Calculations on the $\mathrm{Ta_{i}}$ defect in zinc-blende GaSb (No. 216) with r²SCAN+rVV10 (remark: this charge state isn't settled) yield a distance from the Ta atom to its nearest neighbour, Ga (charge +1) of 2.61 Å.